DFT results

Calculations on Co3 Ge1 Si1 (#63) (ferromagnetic order) with DFT-PBEsol yield a lattice constant a of 2.790 Å, a lattice constant b of 11.60 Å, a lattice constant c of 7.188 Å, a density of 7.924 g/cm³ and a mean distance to the nearest neighbour of 2.289 Å. With DFT-PBEsol, we obtain for Ag3 C4 Li1 N4 S4 (#1) a hole mass (harmonic mean over directions) of 1.510 m_e. Calculations on S12 W1 Y6 (#148) (-2.4% equibiaxial strain in (0001), other strain components zero) with MACE-MPA-0 (machine-learned potential) yield an energy relative to the unstrained cell of 13.28 meV/atom and a mean in-plane stress, positive in tension of -3.974 GPa. With DFT-PBEsol, we obtain for I4 K2 Pb1 (#74) (remark: without LO-TO splitting) a top optical phonon of 174 cm⁻¹. Calculations on Ag1 Na1 Se1 (#67) with DFT-r2SCAN (remark: doubtful: it relaxed to a cell whose proportions differ from the given one's by over 8%) yield a calculated band gap of 2.19 eV. With vdW-DF-cx+U, we obtain for CuMoO₄-III (#2) a largest spin moment on one atom of 0.710 μB. Calculations on Ca3 O1 Te2 (#164) with SevenNet-0 (machine-learned potential) yield a volume of 25.9 Å³ per atom. Calculations on Ni2 Pd1 Pt2 Ru1 (#123) with DFT (LDA) (remark: doubtful: it includes the strain energy of another functional's geometry) yield an energy of formation of 0.00 eV per atom. Calculations on Fe2 Se4 Sr1 (#87) with DFT-HSE06 (remark: doubtful: it includes the strain energy of another functional's geometry) yield an energy of formation of -0.61 eV per atom. Calculations on Ag3 Nb1 Pd1 Pt1 (#1) with DFT-r2SCAN yield a volume of 16.4 Å³ per atom. With DFT-HSE06, we obtain for Cl6 In1 Na2 Sc1 (#146) (R3 ordering, 38% unlike pairs) a calculated band gap of 3.65 eV. Calculations on Nb1 Si4 Ti1 (#12) (under biaxial strain of +3% in the (001) plane) with DFT (LDA) yield a density of states within about 0.4 eV of the Fermi level of 0.458 states/eV per atom.